Calculated properties

PBE0-D3(BJ)/SMD//B3LYP-D4 predicts that F⁻-induced Si–O bond scission of Si(OH)₃-OH in water (1 further explicit water, etchant at 1 mol/L, associative path) (remark: this method missed its lab check; with so few waters the separated reactants lie too high, so the etchant seems too reactive) has a Gibbs free energy of the reactant complex relative to the separated reactants at 25 °C of -18.5 kJ mol⁻¹, a G(TS1) − G(separated reactants) for Si–F formation at 25 °C of 6.9 kJ mol⁻¹, a free energy of the adduct intermediate relative to the isolated reactants at 25 °C of -6.2 kJ mol⁻¹, a relative Gibbs energy of TS2 (Si-O cleavage and H transfer, 25 °C, separated reactants = 0) of 43.3 kJ mol⁻¹ and a G_rel of the product complex (25 °C, reference: infinitely separated reactants) of -5.9 kJ mol⁻¹.
HISS gives In on As's site near the interface of HfO2 on In-terminated InAs(001) (8.2 Å into the InAs from interface 1, the upper cation-terminated (001) face of InAs against HfO2, at a site bonded to 4 In) (remark: one site in one model; one charge is only metastable; includes a wider rearrangement of the stack; not converged with the cell's size; its depth differs with its charge; the same calculation in HSE06 missed its lab check) an E_t − E_v (+4/+2), InAs of -0.05 eV.
HSE06 + one-dimensional multiphonon theory gives a H interstitial paired with Hf at the Al position in α-Al₂O₃ (total spin moment of 1 μB in the -1 charge state and 0 μB in the -2 charge state, with a metastable structure in the -1 charge state) (remark: such values missed their lab check badly, and real capture can be far faster) a direct MPE electron capture cross section at room temperature (initial charge -1) of 6.9e-19 cm², a direct MPE electron capture cross section at 150 K (initial charge -1) of 1.1e-19 cm², a direct MPE electron capture cross section at 450 K (initial charge -1) of 1.7e-18 cm², an electron capture coefficient C_n at room temperature by direct multiphonon capture, initial charge state -1 of 1.3e-11 cm³/s and a local Arrhenius activation energy of the electron-capture cross-section σ_n at about 300 K, trap charge -1 before capture of 0.06 eV.
r2SCAN+rVV10 gives the band of the C-C stretch of CH3 bonded to C (mixed with the symmetric N-C stretch of CH2 bonded to C and N; the 2nd highest in wavenumber of 3 such; one mode per cell) at the reacting site after the step Si-H* + Hf(NEt2)4 → Si-Hf(NEt2)3* + HNEt2 on H-terminated Si(100)-(2×1) (one H per dimer atom) (1.2 nm² surface cell) (remark: not checked against measurements; the product may have lower forms) an IR band intensity per simulation cell (electric field along the surface normal) of 0.0 km/mol.